DFT results

r2SCAN+rVV10 gives manganese zirconium iodide (MnZr6I12) in R-3, No. 148 a calculated band gap of 0.19 eV.